Simulation summary

compound, case, functional, remark, result
oxygen vacancy in amorphous In–Ga–Zn–O (In:Ga:Zn = 1:4:1), 174-atom sample no. 1, DFT (r2SCAN), a learned potential made the glass; not checked against measurements, "all-O-site mean energy relative to the global minimum found, q = +2, each site only locally optimized 2.37 eV; standard deviation of the energy over all O sites at charge +2, each only locally relaxed 0.93 eV"
amorphous InGaZnO4 of low density (5.53 g/cm³), "O atom (bonded to 2 In and 2 Zn; 3.66 Å from the defect) at interstitial H (charge -1; as a hydroxyl; nearest metals In at 2.6 Å, In at 2.7 Å, In at 2.9 Å, Ga at 3.1 Å and In at 3.3 Å)", DFT (r2SCAN), "such values missed their lab check; a learned potential made the glass; metals trap two of the electrons, and in HSE06 such forms are almost never as stable as charge +1", ¹⁷O quadrupolar coupling constant C_Q 3.46 MHz; asymmetry parameter η of the electric field gradient tensor 0.17